Simulation summary

r2SCAN with half a core hole predicts that an O atom (neighbours Ga at 1.82 Å (which has 4 O), Ga at 1.84 Å (5 O), Zn at 2.05 Å (5 O)) in amorphous In-Ga-Zn oxide (In:Ga:Zn = 1:2:1) (defect-free, quenched sample 3, 1 eV broadening, energy scale calibrated to ZnO's measured peak) (remark: not checked against measurements; a learned potential made the glass) has an O K-edge absorption cross section at the 1st of 4 peaks of 1.17 Mb, a σ_peak (O K-edge, 2nd of 4 peaks) of 0.97 Mb, a σ_abs at the 3rd of 4 O K-edge peaks of 0.69 Mb and an O K-edge absorption cross section at the 4th of 4 peaks of 0.46 Mb.